## defect complex of an oxygen vacancy and an added sulfur atom near the a-HfO₂/a-In₃GaZn₂O₈ heterointerface, 0.1 Å into the amorphous HfO2 from interface 1
HISS results
remark: one site in one model; a metastable level in HSE06; the same calculation in HSE06 missed its lab check
+1/0 CTL referenced to the VBM of amorphous In₃GaZn₂O₈: 1.31 eV